Computed values

r2SCAN run on cubic NiAl in Pm3̄m, No. 221, Ru-O complex (substitutional Ru and off-center substitutional O on two Ni sites), CsCl type structure, 108-site supercell, 4.04 Å apart, on lattice sites 2.86 Å apart, sharing no host neighbours, O beside 4 Al and 1 Ni finished: minimum O-Al distance = 1.98 Å, off-center displacement of O = 1.15 Å